First-principles data

| compound | functional | remark | result |
|---|---|---|---|
| single O atom adsorbed on clean TiN(111) with Ti as the outermost layer | rev-vdW-DF2 | the program warned about an electronic state | nearest Ti neighbor distance at the minimum-energy binding site 1.97 angstrom; elevation above the unadsorbed surface's outermost atom at the energetically lowest site 1.15 angstrom; Bader charge at the lowest-energy site -1.24 e; absolute value of the Hirshfeld-projected spin moment on the adatom, most stable site 0.01 μ_B |
| a single Rh adatom at an A step (with a square microfacet), with Ti in every second site of its edge, of Rh(111) | DFT (PBEsol) | the added element's arrangement is assumed | distance to the closest Ti atom at the foot of the step 2.45 angstrom; Bader net atomic charge at the bottom of the step -0.25 e; Hirshfeld spin moment, absolute value, at the step's foot 0.00 μ_B |
| a single Ru adatom on one layer of pseudomorphic Ti on Ta(110) | DFT (PBEsol) | the added element's arrangement is assumed | nearest Ti neighbor distance at the minimum-energy binding site 2.29 angstrom; elevation above the unadsorbed surface's outermost atom at the energetically lowest site 1.55 angstrom; Bader charge at the lowest-energy site -1.24 e; absolute value of the Hirshfeld-projected spin moment on the adatom, most stable site 0.00 μ_B |
| a single Ru adatom on Co(0001) with Ti in a quarter of its top layer | RPBE | the added element's arrangement is assumed | shortest adatom–Ti bond length at the saddle point of the hop with the lowest activation energy 2.26 angstrom; perpendicular height at the transition state for the most favourable hop, referenced to the clean surface's highest atom 1.58 angstrom; net Bader charge at the saddle point of the lowest-energy hopping path -0.40 e; unsigned Hirshfeld spin moment of the adatom in the transition state for the easiest hop 1.11 μ_B |
| one adsorbed Ag atom on an Ti(0001) substrate | DFT (PBEsol) | the program warned about an electronic state | nearest Ti neighbor distance at the minimum-energy binding site 2.69 angstrom; elevation above the unadsorbed surface's outermost atom at the energetically lowest site 2.01 angstrom; absolute value of the Hirshfeld-projected spin moment on the adatom, most stable site 0.02 μ_B |